tetragonal WCaS4 in I41/a; PBE0+SOC; computed smallest direct gap: 2.499 eV
monoclinic HfCaGeO5 in C2/c, biaxially strained by +1% in the (001) plane; HSE06; computed band gap: 5.61 eV
Rb2PtH4 in I4/mmm; PET-MAD-S 1.6 (machine-learned potential); volume: 21.0 Å³/atom
monoclinic MoTi2C in C2/m; r²SCAN; volume: 13.2 Å³/atom
cubic MgSiF6 (magnesium silicofluoride) in Fm-3m; DD-PBE0; computed smallest direct gap: 14.35 eV
CsZnBiF6 in P312; G0W0+BSE; binding energy of the lowest direct exciton: 1.801 eV; energy of the lowest bright exciton: 6.310 eV; refractive index at 589 nm with excitons: 1.529
hexagonal Sc2AsTe in P63/mmc; r²SCAN; resistivity from phonons at 300 K (in the basal plane): 18.25 μΩ cm; resistivity from phonons at 300 K (along c): 174.4 μΩ cm; electron-phonon coupling constant λ: 0.209; electrons' mean free path at 300 K: 7.631 nm
monoclinic SnRhCo2Y2 in C2/m, in the unit cell of Y2Co2RhGe; HSE06; density of states within about 0.2 eV of the Fermi level: 0.516 states/eV per atom
triclinic CaBaGe4O10 in P1; r²SCAN; mean electron mass: 0.34 m_e
Ti4RuIrSi4 in C2/m; LAK; density of states within about 0.4 eV of the Fermi level: 0.665 states/eV per atom
trigonal Al2B6N5P3 in P3m1; r²SCAN; energy of formation: -0.62 eV/atom
tetragonal B4CO4 in I-4; PBEsol (remark: doubtful: two programs disagree under PBEsol); lattice thermal conductivity along the c axis at 300 K: 148.2 W/(m K)
rhombohedral Hg3CdSTe3 in R3m; r2SCAN+rVV10; volume: 32.2 Å³/atom
cubic PdFe3C in Pm-3m; r²SCAN (remark: without LO-TO splitting); top optical phonon: 692 cm-1
CdIn2PbCl6 in R3; PBEsol (remark: without LO-TO splitting); top optical phonon: 257 cm-1
trigonal GaIn3P4 in P3m1; r²SCAN; volume: 24.4 Å³/atom